- platinum germanide Pt2Ge3 [No. 62], point defect N(i): r2SCAN binding energy for single-N insertion -1.57 eV, volume occupied by a single inserted N atom 6.2 Å³, M_tot(host cell + one N atom) − M_tot(host cell) 0.00 Bohr magnetons
- TaFeSi2 [Immm], interstitial N: r2SCAN binding energy for single-N insertion 0.43 eV, volume occupied by a single inserted N atom 4.0 Å³, M_tot(host cell + one N atom) − M_tot(host cell) 0.10 Bohr magnetons